HfCo2B2 [I4/mmm], (100) surface, 3.4 Å film | HSE06 | electron work function 4.3 eV
tetragonal Ti2Pd2InBi [I-42d, tetragonal] | GGA-PBEsol | C13 97.31 GPa | C33 165.0 GPa | C44 49.57 GPa | VRH Poisson's ratio 0.341 | longitudinal wave speed c_L in a polycrystal 4.497 km s⁻¹ | isotropic aggregate V_S 2.208 km s⁻¹